DFT results

[RPBE//rev-vdW-DF2] the reaction CHCHC(CC)CHCHCC* + O* → CCHC(CC)CHCHCC* + OH* on Ru(0001) (remark: not checked against measurements): reaction energy (each species adsorbed separately) = 0.39 eV
[r2SCAN+rVV10//rev-vdW-DF2] the reaction MoH2* + H* → MoH* + H2* on Mo(110) (remark: this method puts whole depositions too far uphill): reaction energy (each species adsorbed separately) = 1.07 eV
[r2SCAN+rVV10//rev-vdW-DF2] *Si₂H₆ → *SiH₃SiH₂ + *H on Rh(111) predosed with silicon to 9.9 atoms nm⁻², supercell area of 1.01 nm² (remark: not checked against measurements; the slab's lower magnetic state isn't used): reaction energy (each species adsorbed separately) = -1.42 eV
[ωB97M-V//r2SCAN+rVV10] α-cristobalite SiO₂(101) with 4.9 single Si-OH groups per nm², reaction O-Hf(NEtMe)3* → O-Hf(NEtMe)(NMeCHMe)* + HNEtMe (hydrogen transfer between ligands; following O-H* + Hf(NEtMe)4 → O-Hf(NEtMe)3* + HNEtMe; the grafted Hf is bonded to one O and one OH of the surface), 1.63 nm² supercell (remark: not checked against measurements; other bonds change too): reaction energy (to the separated products) = 1.95 eV, reaction energy (to the adsorbed products, before desorption) = 0.57 eV, desorption energy of the gaseous product = 1.38 eV
[rev-vdW-DF2] elementary step cyclo[CCH₂CH₂CHCHCH₂CH₂CH]* + O* -> cyclo[CCH₂CH₂CCHCH₂CH₂CH]* + OH* on the Ir(211) surface (remark: not checked against measurements): reaction energy (each species adsorbed separately) = -0.09 eV
[RPBE//rev-vdW-DF2] reaction Ti(N(CH3)2)(Cp)* → Ti(Cp)* + N(CH3)2* on Si-terminated C49-TiSi2(021) (axes a < c < b) (remark: this method puts whole depositions too far uphill): reaction energy (each species adsorbed separately) = -0.98 eV